rev-vdW-DF2 predicts that Cu(Me-amd) adsorbed on Al-terminated θ-CuAl2(001) (Me-amd: N,N'-dimethylacetamidinate) (remark: some starts fell apart, so it may be short-lived) has a shortest bond between an Cu atom of the adsorbate and an Cu atom of the surface of 2.33 Å, a shortest Cu-Al distance (adsorbate Cu, surface Al) of 2.51 Å, a shortest N-Al distance (adsorbate N, surface Al) of 1.95 Å, a Cu–N bond length in the adsorbate of 1.90 Å, a length of the longest C-N bond within the adsorbed species of 1.46 Å and a C–C bond length in the adsorbate of 1.51 Å.